Simulation summary

compound	symmetry	system	theory	result
Ti₂Ge₃As	#38	(102) facet	r²SCAN	specific surface energy 0.62 J m-2
HfZrNi₂	#38	-	r²SCAN	K0 155 GPa
Cs₂AuTl₂In₃Ga	#44	-	r²SCAN+rVV10	heat of formation -0.19 eV per atom
CsNaLiAlO3	Ama2	-	r²SCAN	ρ 3.88 g/cc; crystal binding energy relative to isolated atoms 4.46 eV per atom